Calculated properties

compound & space group & system & method & remark & result \\
\hline
HfSTe & P3m1 & - & PBE+D3(BJ) & - & formation energy -1.25 eV per atom \\
Hf$_2$Sn$_2$S$_3$Se$_5$ & Pm & neutral Se vacancy (site 4 of 5), 24-atom cell & LDA & doubtful & net spin moment of the cell 0.200 μB; largest spin moment on one atom 0.025 μB \\
ZnSiCS & - & (11$\bar{2}$0)-oriented film, about 8 Å thick (on the ordered crystal's own axes) & rSCAN & - & computed smallest direct gap 1.158 eV \\
ordered Zr$_{0.6}$Ti$_{0.4}$N(100) slab & C2/m & 7.1 Å film & PBE & - & mean distance to the nearest neighbour 2.084 Å; distance between the film's outermost nuclei 6.298 Å; shortest distance between two atoms 1.939 Å \\